Simulation summary

| Formula | Space group | Case | Theory | Remark | WF [eV] |
|---|---|---|---|---|---|
| Al3Sc | Pm-3m | freestanding (100) thin film (t = 1.02 nm), 5 atomic layers, both faces Al-terminated | PBEsol on rescaled r2SCAN geometries | this method missed its lab check on elements' work functions | 4.38 |